Simulation summary

MgNiSi (Pnma) by r2SCAN meta-GGA -> average Bader volume per Mg atom 5.6 Å3, average Bader volume per Ni atom 16.7 Å3, average Bader volume per Si atom 19.9 Å3
ScGeF₇ (P2₁/m) by r2SCAN shifted to the HSE06 gap -> refractive index for 589 nm light polarised at an angle of 8° to the a-axis 1.47, index of refraction at 589 nm almost perpendicular to the ab-plane 1.49, refractive index for 589 nm light polarised parallel to the b-axis 1.49
Sr3WO6 (R-3) by HSE06 hybrid DFT -> calculated Eg^dir 4.75 eV, calculated band gap in the presence of spin-orbit coupling 4.70 eV, calculated SOC-corrected minimum direct gap 4.70 eV
Ca2CuAg (P4/mmm) by r2SCAN meta-GGA -> ε″ (interband, 0.5 eV) 7.4, ε″ (interband, 0.75 eV) 3.3, ε″ (interband, 1 eV) 3.6, ε″ (interband, 1.25 eV) 6.0, ε″ (interband, 1.5 eV) 6.6, ε″ (interband, 2 eV) 8.7
Y₂RhGa₆ (P-3m1) by r2SCAN meta-GGA -> ε″ (interband, 0.5 eV) 69, ε″ (interband, 0.75 eV) 60, ε″ (interband, 1 eV) 38, ε″ (interband, 1.25 eV) 33, ε″ (interband, 1.5 eV) 29, ε″ (interband, 2 eV) 20
ordered CaGa₁.₅Al₂.₅ (P-4m2) by r2SCAN meta-GGA -> nearest-neighbour Ga–Al distance 2.48 Å, nearest-neighbour Ga–Ga distance 2.60 Å, nearest-neighbour Al–Al distance 2.64 Å, nearest-neighbour Ca–Ga distance 3.28 Å
NaAsI4 (C2/c) by r2SCAN+rVV10 -> E_form -0.58 eV/atom
NaVOF4·H2O (Pna21) by r2SCAN+SOC -> energy separation of the spin-split valence bands 0.00 meV, conduction band spin-splitting energy 0.00 meV
Ti₃NiC (Cmcm) by r2SCAN meta-GGA -> electronic density of states at the Fermi level N(EF) 0.66 per eV per atom
AgPd₂S₄ (Fd-3m) by r2SCAN meta-GGA -> average volume per atom 19.2 Å³ per atom
AuO (P21/c) by r2SCAN+rVV10 shifted to the HSE06 gap -> refractive index extrapolated to infinite wavelength 3.51, clamped-ion dielectric permittivity ε(∞) 12.3, real refractive index (589 nm) 4.42, long-wavelength refractive-index anisotropy 1.853, double refraction for 589 nm light 2.947, optical absorption edge at 1 μm⁻¹ (direct transitions only) 1.23 eV
CuPSe₃ (P4₂/mnm) by r2SCAN meta-GGA -> mean Bader effective charge QB of Cu 0.43 e, mean Bader effective charge QB of P 0.50 e, mean Bader effective charge QB of Se -0.31 e
ordered InI₀.₂₅Cl₀.₇₅ (Cmmm) by r2SCAN meta-GGA -> r2SCAN gap without SOC 1.05 eV
SrCa3Se4 (Cmmm) by r2SCAN+rVV10 -> average volume per atom 26.9 Å³ per atom
Hf₂IrPd (Cmcm) by r2SCAN meta-GGA -> nearest-neighbour Hf–Ir distance 2.65 Å, nearest-neighbour Hf–Pd distance 2.78 Å
CuRuO₃F (P-1) by r2SCAN meta-GGA -> K/μ 2.00, compressional wave velocity 5.62 km/s, transverse acoustic velocity 3.08 km/s, mean acoustic wave velocity 3.43 km/s, T_Debye 453 K, minimum lattice thermal conductivity κ_min 1.3 W m-1 K-1
GeOSe (I2₁2₁2₁) by r2SCAN meta-GGA -> electron density-of-states effective mass 0.37 mₑ, effective density of states in the conduction band at 300 K 5.6e+18 per cm³, E_CB2 − E_CB1 1.83 eV, effective mass of holes 1.1 mₑ, density of states effective mass of holes 1.0 mₑ, valence-band effective DOS at 300 K 2.6e+19 per cm³
Rb2YInCl6 (P21/c) by HSE06 hybrid DFT -> calculated bandgap energy 4.32 eV
Hf4RhZn3 (P4/mmm) by r2SCAN meta-GGA -> orbital-resolved DOS at EF for Hf 5d (eV⁻¹ per Hf atom) 0.51, orbital-resolved DOS at EF for Rh 4d (eV⁻¹ per Rh atom) 0.46, orbital-resolved DOS at EF for Zn 3d (eV⁻¹ per Zn atom) 0.009
RbCeNiSe3 (Cmcm) by HSE06 hybrid DFT -> calculated bandgap energy 1.18 eV
Cs₃Na₃CdBr₈ (R-3m) by r2SCAN+rVV10 -> valence-band hole effective mass within the ab plane 3.8 mₑ, effective hole mass along the crystallographic c axis 16 mₑ
RbCuSb₂Se₄·H₂O (Pnma) by HSE06 hybrid DFT -> calculated bandgap energy 1.00 eV
Mn₂TaAl (P4/mmm) by r2SCAN meta-GGA -> average volume per atom 14.8 Å³ per atom
HoSnGe (Cmcm) by r2SCAN meta-GGA -> intensity reflection coefficient at 450 nm 48 %, intensity reflection coefficient at 550 nm 49 %, intensity reflection coefficient at 633 nm 56 %, intensity reflection coefficient at 650 nm 55 %